Simulation summary

Task: estimate the hybrid DFT (HSE06) result for H_i near the a-Al2O3/a-In3GaZn2O8 interface (2.1 Å deep in the amorphous In3GaZn2O8 measured from interface #1, number of bonds: 1 to O for charge +1 e, 1 to In and 1 to Zn for charge -1 e) (remark: one site in one model; one charge is only metastable; includes a wider rearrangement of the stack; this method missed its lab check).
Answer: trap energy ET − EV for the +1/-1 transition, with respect to the a-In3GaZn2O8 valence band 3.34 eV, (+1/-1) charge transition level below the CBM of amorphous In3GaZn2O8 -1.08 eV, trap energy ET − EV for the +1/-1 transition, with respect to the a-Al2O3 valence band 3.18 eV and (+1/-1) charge transition level below the CBM of amorphous Al2O3 2.26 eV

Q: What does HISS give for In-site Al with added H close to the a-HfO2/a-In3GaZn2O8 interface (within non-crystalline In3GaZn2O8, 1.5 Å from interface no. 1) (remark: one site in one model; one charge is only metastable; the glass itself may hold the carrier; the passivant doesn't stay bonded at the defect; its depth differs with its charge; the same calculation in HSE06 missed its lab check)?
A: The trap energy ET − EV for the +1/-1 transition, with respect to the a-In3GaZn2O8 valence band is 4.01 eV.